Simulation summary

gas-phase dissociative electron attachment e⁻ + Ta(SiMe3)F4 → Ta(SiMe3)F3⁻ + F / ωB97M-V//ωB97X-D3(BJ) (remark: not checked against measurements) / thermochemical threshold energy at 0 K 4.89 eV
gaseous SiCl3(OMe), name: trichloro(methoxy)silane / PBE0-D3(BJ)//ωB97X-D3(BJ) (remark: not checked against measurements) / vertical ionization energy 11.00 eV / adiabatic ionization energy 10.40 eV / adiabatic electron affinity 0.44 eV / anion vertical detachment energy 2.60 eV